Calculated properties

WC gives ZrCo5 in Cmmm (remark: doubtful: it includes the strain energy of another functional's geometry) a formation energy per atom of -0.09 eV per atom. rMS-RPBEl predicts that CuGa2Te4 in P-42m has a formation energy per atom of -0.22 eV per atom. r2SCAN meta-GGA gives Mg2SnZnSe4 in C2/m a formation energy per atom of -0.90 eV per atom. HSE06 hybrid DFT predicts that Pt2NbGe2 in I4/mmm has a formation energy per atom of -0.20 eV per atom. OFR2 gives MoRuSi in P-6m2 a formation energy per atom of -0.32 eV per atom. HSE06 hybrid DFT gives ScTi2As in Cmcm a formation energy per atom of -0.78 eV per atom. optPBE-vdW predicts that SrLiAs in P63/mmc has a formation energy per atom of -1.10 eV per atom. PET-OMat-S (machine-learned potential) gives ZnCu2Ag in P4/mmm a formation energy per atom of -0.01 eV per atom. PET-OMat-S (machine-learned potential) predicts that Rh4Co2In2BC in I4/mmm has a formation energy per atom of -0.20 eV per atom. r²SCAN+D3(BJ) predicts that CsGaCl3 in Pm-3m (initial space group: Pm-3m) (remark: doubtful: it includes the strain energy of another functional's geometry) has a formation energy per atom of -1.66 eV per atom. DFT (PBEsol) gives Cr2Ru in P-3m1 (remark: doubtful) a formation energy per atom of 0.17 eV per atom. PET-OMAD-S (machine-learned potential) gives GeSb2S2Te2 in Imm2 a formation energy per atom of -0.08 eV per atom. DFT (PBEsol) gives ScNiPd3In in R3m a formation energy per atom of -0.54 eV per atom. PET-MAD-S 1.6 (machine-learned potential) predicts that ZnSnH6 in R-3 (remark: doubtful) has a formation energy per atom of 0.29 eV per atom. DFT-LDA predicts that TiFeAs in P-62m (remark: doubtful: it includes the strain energy of another functional's geometry) has a formation energy per atom of -0.81 eV per atom. DFT-LDA gives Pt7Cu in Fm-3m a formation energy per atom of -0.07 eV per atom.